Calculated properties

According to r2SCAN molecular dynamics, the recoil ejection of Cl from the surface of hydrogen-terminated silicon (111) surface (one H per topmost atom) after replacing 2.6 hydrogen atoms per square nanometer with chlorine (outward normal impulse on an outermost chlorine atom bound to 1 surface silicon atom, recoil energy 4.929 eV, one trajectory in a 1.15 nm² simulation cell at 0 K) has a kinetic energy of the Cl along the normal (at 10.27 fs) of 3.96 eV, a kinetic energy of the Cl along the normal (at 22.81 fs) of 2.63 eV, a kinetic energy of the Cl along the normal (at 38.21 fs) of 1.59 eV, a kinetic energy of the Cl along the normal (at 55.81 fs) of 0.97 eV and a kinetic energy of the Cl along the normal (at 80.01 fs) of 0.67 eV.